First-principles data

## chalcopyrite-type ZnSiP2(110) slab, d_slab = 5.7 Å
r²SCAN results
⟨dNN⟩: 2.225 angstrom
distance between the top and bottom atomic planes of the slab: 4.459 angstrom
min. internuclear distance: 2.129 angstrom

## In3As2Sb(11-20) slab (space group P3m1), d_slab = 4.4 Å
GGA-PBEsol results
⟨dNN⟩: 2.628 angstrom
distance between the top and bottom atomic planes of the slab: 3.155 angstrom
min. internuclear distance: 2.591 angstrom

## ordered Zr0.5Ti0.5Te2 (space group P2/m), atomically thin sheet, 1 monolayer
PBE+D3(BJ) results
⟨dNN⟩: 2.802 angstrom
thickness between the outermost atoms: 3.640 angstrom
cell length a: 3.782 angstrom
lattice parameter b: 6.602 angstrom

## B2 IrY(110) slab, d_slab = 14.3 Å
r²SCAN results
⟨dNN⟩: 2.909 angstrom
distance between the top and bottom atomic planes of the slab: 12.23 angstrom
min. internuclear distance: 2.816 angstrom